Computed values

- KSbTe<sub>2</sub> [R-3m, No. 166]: r2SCAN meta-GGA volumetric mass density 4.82 g cm⁻³, E<sub>coh</sub> 2.60 eV/atom
- dehydroxylated pyrophyllite (Al<sub>2</sub>Si<sub>4</sub>O<sub>11</sub>) [P-1, No. 2]: r2SCAN+D4 volumetric mass density 2.61 g cm⁻³, formation energy with respect to competing phases 52 meV atom⁻¹
- ScZnF<sub>5</sub> [I4<sub>1</sub>md, No. 109]: GGA-PBE volumetric mass density 3.12 g cm⁻³, formation energy with respect to competing phases 64 meV atom⁻¹, E<sub>coh</sub> 4.76 eV/atom
- MnCuSe<sub>2</sub> [Pna2<sub>1</sub>, No. 33]: r2SCAN+rVV10 max. atomic moment 4.04 Bohr magnetons, spontaneous magnetization 0.53 T, abs(P(E<sub>F</sub>)) 100 %, energy of the lowest non-ferromagnetic order relative to the ferromagnetic state 66 meV per magnetic atom
- sulvanite VCu<sub>3</sub>S<sub>4</sub> [P-43m, No. 215]: r2SCAN+rVV10 decomposition energy for release of solid S 0.94 eV per S atom, weight loss as sulfur in the first decomposition step 23.1 %
- Ni<sub>3</sub>Fe<sub>3</sub>H<sub>2</sub> [Cmmm, No. 65]: r2SCAN meta-GGA volumetric mass density 8.02 g cm⁻³, formation energy with respect to competing phases 54 meV atom⁻¹, E<sub>coh</sub> 4.10 eV/atom, electronic density of states at the Fermi level N(E<sub>F</sub>) 0.40 per eV per atom
- BeTi [Cmcm, No. 63]: r2SCAN meta-GGA max. atomic moment 0.40 Bohr magnetons, spontaneous magnetization 0.29 T, abs(P(E<sub>F</sub>)) 2 %, energy of the lowest non-ferromagnetic order relative to the ferromagnetic state 4.9 meV per magnetic atom
- LaRe4B4 [P42/n]: GGA-PBE volumetric mass density 12.84 g cm⁻³, formation energy with respect to competing phases 39 meV atom⁻¹, E<sub>coh</sub> 7.05 eV/atom, electronic density of states at the Fermi level N(E<sub>F</sub>) 0.53 per eV per atom